Calculated properties

crystal  symmetry  theory  energy relative to the Ima2 ordering with 71% unlike pairs [meV per atom]
SnSSe  Pbcm  rVV10  -4.852